DFT results

LiMgAsO₄ (space group No. 62); r2SCAN meta-GGA; heat capacity per unit mass at constant volume and 298 K 0.741 J g⁻¹ K⁻¹
K2MoS4 (space group Pnma); r²SCAN+rVV10; heat capacity per unit mass at constant volume and 298 K 0.524 J g⁻¹ K⁻¹
Mg₂Si₂As₃P (space group No. 5); r2SCAN meta-GGA; heat capacity per unit mass at constant volume and 298 K 0.483 J g⁻¹ K⁻¹
BaSb2B2O7 (space group R32); r2SCAN meta-GGA; heat capacity per unit mass at constant volume and 298 K 0.389 J g⁻¹ K⁻¹
CuScSe₂ (space group No. 12); r2SCAN meta-GGA; heat capacity per unit mass at constant volume and 298 K 0.356 J g⁻¹ K⁻¹
MnCO₃ (manganese(II) carbonate) (space group No. 13); r²SCAN+U; heat capacity per unit mass at constant volume and 298 K 0.688 J g⁻¹ K⁻¹
ZnBeSe2 (space group Pmn21); r2SCAN meta-GGA; heat capacity per unit mass at constant volume and 298 K 0.377 J g⁻¹ K⁻¹
olivine MgNiSiO₄; r²SCAN+U; heat capacity per unit mass at constant volume and 298 K 0.682 J g⁻¹ K⁻¹
InSbS₄ (space group No. 10); r²SCAN+rVV10; heat capacity per unit mass at constant volume and 298 K 0.373 J g⁻¹ K⁻¹
YCoF5 (space group C2/c); r²SCAN+U; heat capacity per unit mass at constant volume and 298 K 0.620 J g⁻¹ K⁻¹
δ-aluminium oxyhydroxide (space group No. 31); r2SCAN meta-GGA; heat capacity per unit mass at constant volume and 298 K 0.848 J g⁻¹ K⁻¹
IrSe₂F (space group No. 12); r2SCAN meta-GGA; heat capacity per unit mass at constant volume and 298 K 0.246 J g⁻¹ K⁻¹
LiSrC3O3N3 (space group C2/c); r2SCAN meta-GGA; heat capacity per unit mass at constant volume and 298 K 0.681 J g⁻¹ K⁻¹
LiBa₂GaS₄ (space group No. 11); r²SCAN+rVV10; heat capacity per unit mass at constant volume and 298 K 0.381 J g⁻¹ K⁻¹
ordered Hf₀.₂₅Zr₀.₇₅O₂ (space group No. 1); r2SCAN meta-GGA; heat capacity per unit mass at constant volume and 298 K 0.389 J g⁻¹ K⁻¹
AgInF₄ (space group No. 14); r2SCAN meta-GGA; heat capacity per unit mass at constant volume and 298 K 0.442 J g⁻¹ K⁻¹
Mn-cordierite (Mn₂Al₄Si₅O₁₈); r²SCAN+U; heat capacity per unit mass at constant volume and 298 K 0.713 J g⁻¹ K⁻¹
Na3BN2 (space group P21/c); r2SCAN meta-GGA; heat capacity per unit mass at constant volume and 298 K 1.07 J g⁻¹ K⁻¹
Ba4Nb2TeO12 (space group R3m); r2SCAN meta-GGA; heat capacity per unit mass at constant volume and 298 K 0.360 J g⁻¹ K⁻¹
Gd₂WO₆ (space group No. 13); r2SCAN meta-GGA; heat capacity per unit mass at constant volume and 298 K 0.291 J g⁻¹ K⁻¹
Sr₂Cu(OH)₆ (strontium hexahydroxocuprate(II)) (space group No. 14); r2SCAN meta-GGA; heat capacity per unit mass at constant volume and 298 K 0.661 J g⁻¹ K⁻¹
Cu₂CdSiSe₂S₂ (space group No. 5); r2SCAN meta-GGA; heat capacity per unit mass at constant volume and 298 K 0.371 J g⁻¹ K⁻¹
K4BeP2 (space group R-3m); r²SCAN+rVV10; heat capacity per unit mass at constant volume and 298 K 0.701 J g⁻¹ K⁻¹
Li₂ZnCl₄ (dilithium tetrachlorozincate) (space group No. 62); r2SCAN meta-GGA; heat capacity per unit mass at constant volume and 298 K 0.734 J g⁻¹ K⁻¹
strontium feldspar (SrAl₂Si₂O₈); r2SCAN meta-GGA; heat capacity per unit mass at constant volume and 298 K 0.642 J g⁻¹ K⁻¹
Nb₂Ir₂InSb (space group No. 122); r2SCAN meta-GGA; heat capacity per unit mass at constant volume and 298 K 0.175 J g⁻¹ K⁻¹
LiBeN (space group No. 14); r2SCAN meta-GGA; heat capacity per unit mass at constant volume and 298 K 1.48 J g⁻¹ K⁻¹
bronze-phase titania; r2SCAN meta-GGA; heat capacity per unit mass at constant volume and 298 K 0.689 J g⁻¹ K⁻¹
MgCdTe2 (space group P3m1); r²SCAN+rVV10; heat capacity per unit mass at constant volume and 298 K 0.244 J g⁻¹ K⁻¹
TmPO4 (space group I41/amd); r2SCAN meta-GGA; heat capacity per unit mass at constant volume and 298 K 0.373 J g⁻¹ K⁻¹
K₂Mg₂Si₂O₇ (space group No. 162); r2SCAN meta-GGA; heat capacity per unit mass at constant volume and 298 K 0.779 J g⁻¹ K⁻¹
BaWTeO5F2 (space group P21/c); r2SCAN meta-GGA; heat capacity per unit mass at constant volume and 298 K 0.347 J g⁻¹ K⁻¹